- ordered Sn0.5Si0.5O2 (I41md): PBEsol formation enthalpy -2.13 eV atom⁻¹
- ordered K0.5Na1.5Se (P-4m2): LDA formation enthalpy -1.15 eV atom⁻¹
- Cl4 Nb1 (C2/m): PBE+D3(BJ) formation enthalpy -1.40 eV atom⁻¹ [experiment: formation enthalpy -694.5 kJ/mol (298 K)]
- Mg1 O3 Si1 (C2/m): r2SCAN (remark: doubtful: it includes the strain energy of another functional's geometry) formation enthalpy -3.07 eV atom⁻¹ [experiment: Mg1 O3 Si1 (enstatite, Pbca): formation enthalpy -1547.8 kJ/mol (298 K)]
- As1 Nb2 P3 Ta2 (Pmm2): LAK (remark: doubtful: it includes the strain energy of another functional's geometry) formation enthalpy -0.89 eV atom⁻¹
- B3N2P (P3m1): PBEsol formation enthalpy -0.58 eV atom⁻¹
- As3 C4 La4 P1 Zn8 (I4mm): PBE formation enthalpy -0.22 eV atom⁻¹
- SbAsP2 (P1): PBE+D3 (remark: doubtful: it includes the strain energy of another functional's geometry) formation enthalpy 0.12 eV atom⁻¹